DFT results

crystal, space group, case, functional, result
(010)-oriented monoclinic In3SbS6 surface, P2_1/m, 7.7 Å film, r2SCAN, surface formation energy 0.32 J/m2
InAl3PAs3, P3m1, "Se substituting for P (next to 3 Al and 1 In), 1 in 6", r2SCAN+rVV10, energy of substitution 0.79 eV